| crystal | method | remark | dissociation enthalpy at 298 K [kJ/mol] |
|---|---|---|---|
| gas-phase reaction [In(OEt)]2 → 2 In(OEt) | ωB97M(2)//PBE0-D3(BJ) | not checked against measurements | 159.1 |
| gas-phase reaction [AgH]2 → 2 AgH | r2SCAN-D4//PBE0-D3(BJ) | not checked against measurements | 112.8 |